First-principles data

[TM] SrPdP (P6_3/mmc), (11-20) surface plane, 6.1 Å film (remark: doubtful: it includes the strain energy of another functional's geometry): E_surf = 1.23 J/m2
[MS-B86bl] SrCd6Zn2Ag2 (Amm2): DOS within ~0.4 eV of EF = 0.379 states/eV per atom
[r2SCAN] MnCo2Ge (Fm-3m), Ta substituting for Ge, 12.5% Ta: DOS within ~0.4 eV of EF = 0.361 states/eV per atom, spin polarization P close to the Fermi level = 58.56 %, net spin magnetization integrated over the cell = 41.01 Bohr magnetons, largest on-site spin moment = 3.376 Bohr magnetons
[PBEsol] Ta2NbW2Mo4 (C2/m): average distance between W and its 14 nearest neighbours = 2.936 Å
[HSE06] ScGaO3 (P6_3cm): average volume per atom = 10.9 A^3/atom
[r2SCAN+D3(BJ)-ATM] In2Ga3Al3Sb8 (P1): calculated largest spacing between adjacent energy levels near the Fermi level = 0.513 eV, calculated energy separation between the highest filled and lowest empty states = 0.513 eV
[PBEsol] ZrTaPtGe2 (Cm) (remark: doubtful: the cell and its end members may not have kept one structure): Zr2PtGe2–Ta2PtGe2 mixing energy (C2/m endmembers as reference) = 17.25 meV atom⁻¹
[PBEsol+D3] ordered CaSe0.8Te0.2 (I4/m), (001) surface plane, 6.0 Å film: E_vac − E_CBM = 2.34 eV
[PBEsol] NiPt2Ag5 (Cmmm): Pt3Ag5–Ni3Ag5 mixing energy (Cmmm endmembers as reference) = -20.47 meV atom⁻¹, ν_VRH = 0.386, longitudinal sound speed in the polycrystalline material = 4.021 km/s, S-wave velocity of the polycrystalline material = 1.731 km/s, Debye characteristic temperature from elastic data = 234.1 K
[SG4] 4H-Ag (P6_3/mmc), Zr_Ag center (site 1 of 2), 1 in 36: DOS within ~0.4 eV of EF = 0.332 states/eV per atom
[LDA] In4AlGa7P6As6 (P1) (remark: doubtful: the gap is so narrow that the bands may be inverted): conduction-band effective mass = 0.05 m₀
[PBEsol] La2Sc2Ge2N (I4/mmm), (100) surface, 8.7 Å film: E_surf = 1.39 J/m2
[HSE06] ScIn3Ga2N6 (P3m1), Sc_Ga^{0} center (site 1 of 2), 36-atom cell: calculated largest spacing between adjacent energy levels near the Fermi level = 1.974 eV, calculated energy separation between the highest filled and lowest empty states = 1.974 eV
[vdW-DF3-opt2] La4PdPtN4 (Cmmm): enthalpy of formation = -1.38 eV per atom
[LDA] InGa6P2As5 (Cm), V_Ga^{0} center (site 1 of 6), 28-atom cell, from the pure elements (remark: doubtful: it includes the strain energy of another functional's geometry): ΔEf = 3.64 eV
[r2SCAN] CoNi2Sn4 (R-3m), Zn_Ni center, 1 in 8: DOS within ~0.4 eV of EF = 0.508 states/eV per atom